DFT results

ScGaN₂ (No. 156), on the lattice of InGaN2 by MACE-MPA-0 (machine-learned potential) => elastic modulus C44 32.30 GPa, Hill-averaged Poisson ratio 0.280, polycrystalline longitudinal elastic wave velocity vl 5.861 km/s, transverse acoustic velocity vT in polycrystalline form 3.238 km/s, θD from elastic constants 447.5 K